DFT results

UNi2Al3 (P6/mmm) was studied in HSE06 hybrid DFT (remark: not the ground state), where its magnetic moment equals 0.4 μB/atom.
Experimentally, unstrained Nb2CS2 (MXene) has a band gap of 0 eV (a metal, no gap). 1T-Nb₂CS₂ ([11̄00]–[0001] shear strain: +2.25%) was studied in r2SCAN meta-GGA, where its theoretical band gap equals 0.0 eV.
Within r2SCANh, NaTaF₆ (#132) ([001]–[110] shear strain: +4.5%) is found to have a theoretical smallest direct gap of 7.965 eV.
Hg6ZnCd5Se4Te8 (Fmm2) was studied in r2SCAN meta-GGA, where its longest distance from Hg to its first shell of neighbours equals 2.837 Å.
Within r2SCAN meta-GGA, Ag3HfF7 (R3m) (remark: doubtful) is found to have a hole mass (harmonic mean over directions) of 4.390 m_e.
FeSi-type CrSi (under biaxial strain of +1.5% in the (111) plane) was studied in LAK (remark: doubtful: the average over energy may be far from the value at the Fermi level itself, and can even change the other way), where its density of states within about 0.2 eV of the Fermi level equals 0.929 states/eV per atom.
C6H6IP (P21/m) was studied in HSE06+D3, where its density equals 1.988 g/cm³, its mean distance to the nearest neighbour equals 1.247 Å, its lattice constant a equals 7.128 Å, its lattice constant b equals 7.040 Å, its lattice constant c equals 7.877 Å and its β of the conventional cell equals 93.99 °.
Ba5Se4Te (I4/m) was studied in PET-OMat-S (machine-learned potential), where its elastic constant C44 equals 14.15 GPa, its Poisson's ratio (Hill average) equals 0.255, its longitudinal speed of sound in a polycrystal equals 3.502 km/s, its transverse speed of sound in a polycrystal equals 2.009 km/s and its elastic Debye temperature equals 196.2 K.
TiPtSi₂ (#47) was studied in LAK, where its density of states within about 0.2 eV of the Fermi level equals 0.524 states/eV per atom and its mean Fermi velocity equals 4.998 10⁵ m/s.
Fe₃Si₂ (#166) was studied in PBEsol+SOC, where its magnetic moment equals 0.9 μB/atom.
C₄H₈N₁₀O₈ (#2) was studied in TASK (remark: doubtful), where its electron effective mass equals 5.11 m_e.
Within DFT (PBEsol), MnAl₂Ga (#194) (moments alternating up-down-up-down) is found to have a density of states within about 0.4 eV of the Fermi level of 0.756 states/eV per atom, a largest spin moment on one atom of 1.308 μB and an energy relative to the parallel start of 13.61 meV per Mn atom.
Within PBEsol+DMFT, TiSnSSe3 (Cm) is found to have a largest lasting moment of a d shell in the paramagnet of 0.000 μB, a largest instantaneous moment of a d shell of 1.437 μB and a mass enhancement of the quasiparticles of 1.020.
TaMnSe5 (P21/m) (+0.75% uniaxial strain along [010]) was studied in HSE12s (remark: not the ground state), where its theoretical band gap equals 0.0 eV.
Ba₄Ga₃Ge (#25) was studied in r2SCAN meta-GGA, where its volume equals 35 Å³/atom.
Sc3PdNi2 (P4/mmm) was studied in DFT-LDA (remark: doubtful: it includes the strain energy of another functional's geometry), where its formation energy equals -0.6 eV/atom.